Simulation summary

hybrid DFT (HSE06) gives an Er atom occupying an Y lattice site (ErY) in Y2BiO2 (I4/mmm) (1 out of 10) an electronic density of states near the Fermi level (within about 0.4 eV) of 0.106 states/eV per atom, a spin polarisation in the vicinity of the Fermi level of -0.05 %, a M_tot per cell of 3.002 μ_B and a maximum local spin moment of 2.970 μ_B.